rVV10 gives ordered GaSe$_{0.25}$S$_{0.75}$ in Cm a formation enthalpy of -0.7 eV per atom.
PBEsol predicts that a neutral Zn-site vacancy (V$_{Zn}$) in CaPt$_2$ZnSi in P4/nmm (30-atom simulation cell) has a density of states N(E) averaged over approximately E$_F$ ± 0.4 eV of 0.449 states/eV per atom.